First-principles data

[r2SCAN] Cu4SiP8 (I41/a): mean Cu on-site force constant = 86 N/m, mean Si on-site force constant = 251 N/m, mean P on-site force constant = 215 N/m
[r²SCAN+rVV10] cesium hexachloroplumbate(IV) (Fm-3m): mean Cs on-site force constant = 26 N/m, mean Pb on-site force constant = 222 N/m, mean Cl on-site force constant = 60 N/m
[r2SCAN] Ag2ZnSiS4 (Pc): mean Ag on-site force constant = 46 N/m, mean Zn on-site force constant = 103 N/m, mean Si on-site force constant = 288 N/m, mean S on-site force constant = 158 N/m
[r2SCAN] BaCuO4 (P-1): mean Ba on-site force constant = 93 N/m, mean Cu on-site force constant = 409 N/m, mean O on-site force constant = 233 N/m
[r2SCAN] Na3Ca3AlP4 (P63mc): mean Na on-site force constant = 40 N/m, mean Ca on-site force constant = 72 N/m, mean Al on-site force constant = 172 N/m, mean P on-site force constant = 106 N/m
[r2SCAN] MnCo2S4 (Fd-3m): mean Co on-site force constant = 246 N/m, mean Mn on-site force constant = 135 N/m, mean S on-site force constant = 176 N/m
[r²SCAN+rVV10] C10H8O6Zn (C2/c): mean Zn on-site force constant = 172 N/m, mean H on-site force constant = 231 N/m, mean C on-site force constant = 800 N/m, mean O on-site force constant = 444 N/m
[r2SCAN] RuAsTe (P21/c): mean Ru on-site force constant = 262 N/m, mean As on-site force constant = 162 N/m, mean Te on-site force constant = 221 N/m
[r2SCAN] Sn3GeO5 (P21): mean Sn on-site force constant = 153 N/m, mean Ge on-site force constant = 527 N/m, mean O on-site force constant = 191 N/m
[r²SCAN+rVV10] merenskyite (palladium ditelluride): mean Pd on-site force constant = 146 N/m, mean Te on-site force constant = 92 N/m
[r²SCAN+rVV10] Bi2Sr5Te2S6 (P-3m1): mean Sr on-site force constant = 85 N/m, mean Bi on-site force constant = 89 N/m, mean Te on-site force constant = 85 N/m, mean S on-site force constant = 75 N/m
[r²SCAN+rVV10] beta-GaS (P63/mmc): mean Ga on-site force constant = 170 N/m, mean S on-site force constant = 153 N/m
[r²SCAN+U] AgFe3(SO4)2(OH)6 (R-3m): mean Ag on-site force constant = 28 N/m, mean Fe on-site force constant = 264 N/m, mean H on-site force constant = 263 N/m, mean S on-site force constant = 1204 N/m, mean O on-site force constant = 371 N/m
[r²SCAN+U] La2CoInO6 (P21/c): mean La on-site force constant = 181 N/m, mean Co on-site force constant = 409 N/m, mean In on-site force constant = 310 N/m, mean O on-site force constant = 172 N/m
[r2SCAN] FeAg2GeSe4 (Pmn21): mean Ag on-site force constant = 48 N/m, mean Fe on-site force constant = 112 N/m, mean Ge on-site force constant = 184 N/m, mean Se on-site force constant = 117 N/m
[r2SCAN] Zn2Ba2O2TeSe (P3m1): mean Ba on-site force constant = 97 N/m, mean Zn on-site force constant = 114 N/m, mean O on-site force constant = 132 N/m, mean Te on-site force constant = 97 N/m, mean Se on-site force constant = 79 N/m
[r2SCAN] pyrochlore neodymium stannate: mean Nd on-site force constant = 202 N/m, mean Sn on-site force constant = 415 N/m, mean O on-site force constant = 196 N/m
[r²SCAN+rVV10] LuCsS2 (P63/mmc): mean Cs on-site force constant = 43 N/m, mean Lu on-site force constant = 134 N/m, mean S on-site force constant = 102 N/m
[r2SCAN] AgBa2NaO4 (P4/mmm): mean Na on-site force constant = 69 N/m, mean Ag on-site force constant = 364 N/m, mean Ba on-site force constant = 96 N/m, mean O on-site force constant = 126 N/m
[r2SCAN] OsAc6O12 (R-3): mean Ac on-site force constant = 193 N/m, mean Os on-site force constant = 576 N/m, mean O on-site force constant = 136 N/m
[r2SCAN] MoSr3O6 (R-3): mean Sr on-site force constant = 136 N/m, mean Mo on-site force constant = 509 N/m, mean O on-site force constant = 172 N/m
[r2SCAN] beta-calcium pentafluoroaluminate: mean Ca on-site force constant = 157 N/m, mean Al on-site force constant = 394 N/m, mean F on-site force constant = 144 N/m
[r2SCAN] NiVSi (Pnma): mean V on-site force constant = 167 N/m, mean Ni on-site force constant = 199 N/m, mean Si on-site force constant = 234 N/m
[r2SCAN] CaFe4Al8 (I4/mmm): mean Ca on-site force constant = 113 N/m, mean Fe on-site force constant = 160 N/m, mean Al on-site force constant = 123 N/m